Task: estimate the HSE06 result for the complex formed by a sodium interstitial and a magnesium-on-silicon substitution in α-quartz silica in P3_221, No. 154 (in its lowest form at each charge) (remark: depends on the cell's size; not checked against measurements).
Answer: relaxation volume in charge state 0 37.3 Å3